First-principles data

Task: estimate the G0W0@ωB97X-D3(BJ)//ωB97X-D3(BJ) result for gaseous Co(CO)2(NO)(SMe2) (name: dicarbonyl(dimethyl sulfide)(nitrosyl)cobalt) (remark: not checked against measurements; spin-contaminated).
Answer: negative of the energy of occupied level 31 relative to vacuum, counted from the highest, degenerate levels grouped 19.0 eV, negative of the energy of occupied level 32 relative to vacuum, counted from the highest, degenerate levels grouped 20.2 eV, negative of the energy of occupied level 33 relative to vacuum, counted from the highest, degenerate levels grouped 20.3 eV, negative of the energy of occupied level 34 relative to vacuum, counted from the highest, degenerate levels grouped 20.4 eV, negative of the energy of occupied level 35 relative to vacuum, counted from the highest, degenerate levels grouped 21.8 eV and negative of the energy of occupied level 36 relative to vacuum, counted from the highest, degenerate levels grouped 23.5 eV

Task: estimate the G0W0@ωB97X-D3(BJ)//ωB97X-D3(BJ) result for gaseous Ta(NtBu)(NEt2)2 (name: (tert-butylimido)bis(diethylamido)tantalum) (remark: not checked against measurements).
Answer: negative of the energy of occupied level 31 relative to vacuum, counted from the highest, degenerate levels grouped 27.2 eV